Calculated properties

## CH3OH* → CH3* + OH* on CO/Ir(211) (CO precoverage = 9.1 nm⁻²), 1.09 nm² cell
optB88-vdW//rev-vdW-DF2 results
remark: the same calculation in rev-vdW-DF2 missed its lab check on clean surfaces' barriers; only an estimate, as no saddle converged
activation barrier from the adsorbed reactant: 1.86 eV
reverse activation barrier from the separately adsorbed products: 1.43 eV
energy of the transition state relative to the gas-phase reactant: 1.18 eV
energy of the transition state less that on the clean surface, both relative to the gas: 0.68 eV

## reaction Rh(Me-amd)(CO)2* → Rh(CO)2* + Me-amd* on Rh(111) precovered with 10.2 H per nm², 1.57 nm² cell, Me-amd: N,N'-dimethylacetamidinate
rev-vdW-DF2 results
remark: this method missed its lab check on clean surfaces' barriers; a ligand is bound by another atom than usual; the barrier may be far too high, as the path may not begin at the reactant's lowest pose; DFT didn't follow the whole path
activation barrier from the adsorbed reactant: 0.33 eV

## CCCHCCF2* → CCCHCCF* + F* step on a θ-CuAl2(101) slab with mixed Al/Cu termination
RPBE//rev-vdW-DF2 results
remark: the saddle has no imaginary mode on a rigid slab
activation barrier from the adsorbed reactant: 0.55 eV

## Ru(acac)3(ads) → Ru(CH3C(O)CHC(CH2)O)(acac)2(ads) + H(ads) on B-precovered Ru(0001) (23.9 B/nm²), 1.59 nm² cell, acac: acetylacetonate
RPBE//rev-vdW-DF2 results
remark: the surface itself rearranges; the layer rearranges into a lower form than its reference; the search may have missed a lower arrangement of the layer; the reactant is unbound in this method, so this means little
activation barrier from the adsorbed reactant: 1.40 eV

## *H2O → *OH + *H on CH2CHCH2*-precovered Mo(321), 2.7 CH2CHCH2* nm⁻², 1.11 nm² cell
rev-vdW-DF2 results
remark: this method missed its lab check on clean surfaces' barriers; the layer rearranges into a higher form than its reference, and a lower one may exist
activation barrier from the adsorbed reactant: 0.21 eV

## Ru(cyclo[CH2CHCHCHCHCH])(CO)3* → Ru(CO)3* + cyclo[CH2CHCHCHCHCH]* on the Al/Ru-terminated RuAl(110) surface
r2SCAN+rVV10//rev-vdW-DF2 results
remark: the same calculation in rev-vdW-DF2 missed its lab check; a ligand is bound by another atom than usual; an earlier saddle may be higher; the slab's lower magnetic state isn't used
activation barrier from the adsorbed reactant: 0.40 eV

## fragmentation of adsorbed CH2CCH into CH2 and CHC adspecies on Al-terminated NiAl(100)
rev-vdW-DF2 results
remark: this method missed its lab check
activation barrier from the adsorbed reactant: 1.89 eV

## reaction AlI3* → AlI2* + I* on Al-terminated γ-TiAl(110) precovered with 8.8 Cl per nm², 1.37 nm² cell
optB88-vdW//rev-vdW-DF2 results
remark: the same calculation in rev-vdW-DF2 missed its lab check on clean surfaces' barriers; the surface itself rearranges; the layer rearranges into a higher form than its reference, and a lower one may exist; the layer has a lower arrangement that the search missed; the search may have missed a lower arrangement of the layer; may include a further rebuilding of the surface; the layer is metastable
activation barrier from the adsorbed reactant: 0.58 eV

## Hf(NH2)Br4* → HfBr4* + NH2* on Hf/N-terminated HfN(100)
RPBE//rev-vdW-DF2 results
activation barrier from the adsorbed reactant: 1.10 eV

## CHCCHCHCHO(ads) → CHCCHCHCO(ads) + H(ads) on the Pt(111) surface
optB88-vdW//rev-vdW-DF2 results
remark: the same calculation in rev-vdW-DF2 missed its lab check
activation barrier from the adsorbed reactant: 0.50 eV
energy of the transition state relative to the gas-phase reactant: -2.54 eV

## reaction Co(iPr-amd)2* → Co(CH3CH(CH3)NC(CH2)NCH(CH3)CH3)(iPr-amd)* + H* on Si-terminated CoSi2(111) precovered with 2.0 N(CH3)2 per nm², 1.49 nm² cell, iPr-amd: N,N'-diisopropylacetamidinate
rev-vdW-DF2 results
remark: this method missed its lab check on clean surfaces' barriers
activation barrier from the adsorbed reactant: 1.10 eV
energy of the transition state relative to the gas-phase reactant: -0.27 eV

## reaction ScCp2Cl* → Sc(cyclo[CCHCHCHCH])CpCl* + H* on Al/Sc-terminated Al3Sc(111) precovered with 15.3 Al per nm², 2.03 nm² cell
RPBE//rev-vdW-DF2 results
remark: the surface itself rearranges; the layer rearranges into a higher form than its reference, and a lower one may exist
activation barrier from the adsorbed reactant: 1.55 eV

## the reaction Al(Me-amd)(CH3)* → Al(Me-amd)* + CH3* on Al-terminated Ni2Al3(10-11), Me-amd: N,N'-dimethylacetamidinate
r2SCAN+rVV10//rev-vdW-DF2 results
remark: the same calculation in rev-vdW-DF2 missed its lab check; the saddle has no imaginary mode on a rigid slab
activation barrier from the adsorbed reactant: 1.50 eV

## reaction TaCp(CO)4* → TaCp(CO)3* + CO* on N-terminated ε-TaN(10-11)
optB88-vdW//rev-vdW-DF2 results
remark: the same calculation in rev-vdW-DF2 missed its lab check
activation barrier from the adsorbed reactant: 0.46 eV
energy of the transition state relative to the gas-phase reactant: -3.44 eV

## the reaction HCHO* → HCO* + H* on Si/Ti-terminated C54-TiSi2(131) (axes a < b < c)
optB88-vdW//rev-vdW-DF2 results
remark: the same calculation in rev-vdW-DF2 missed its lab check
activation barrier from the adsorbed reactant: 0.87 eV
energy of the transition state relative to the gas-phase reactant: -1.48 eV

## the reaction Ti(N(CH3)2)2Cl2* → Ti(N(CH3)2)2Cl* + Cl* on Si/Ti-terminated Ti5Si3(0001)
RPBE//rev-vdW-DF2 results
remark: the program warned about an electronic state; the barrier may be far too high, as the path may not begin at the reactant's lowest pose; it probably has a faster way to split
activation barrier from the adsorbed reactant: 0.59 eV
energy of the transition state relative to the gas-phase reactant: -0.59 eV

## reaction Ni(CH3CH(CH2)NC(CH3)NCH(CH3)CH3)* → Ni* + CH3CH(CH2)NC(CH3)NCH(CH3)CH3* on Ni/Si-terminated NiSi(010) (axes b < a < c)
rev-vdW-DF2 results
remark: this method missed its lab check; the barrier may be too low, as DFT didn't follow the whole path
activation barrier from the adsorbed reactant: 1.15 eV